DFT results

rhombohedral Al1 In1 S3 (space group R3c) (strained +1.5% in shear between [11-20] and [0001]) was studied in PBE, where its strain energy Es equals 0.429 meV per atom and its shear stress σs equals 0.459 GPa.
GeSnSSe (space group R3m) (+1% biaxial strain in the (0001) plane) was studied in LDA, where its strain energy Es equals 1.344 meV per atom and its mean in-plane stress σ∥ (positive = tensile) equals 0.956 GPa.
tetragonal Fe1 Mn2 Ni1 (space group P4/mmm) (-0.75% biaxial strain parallel to (100)) was studied in MEAM (force field), where its strain energy Es equals -0.235 meV per atom and its mean in-plane stress σ∥ (positive = tensile) equals 0.562 GPa.
trigonal Si7 Sn5 (space group P3m1) (-1.6% biaxial strain parallel to (10-10)) was studied in PET-OMAD-S (machine-learned potential), where its strain energy Es equals 4.390 meV per atom and its mean in-plane stress σ∥ (positive = tensile) equals -1.748 GPa.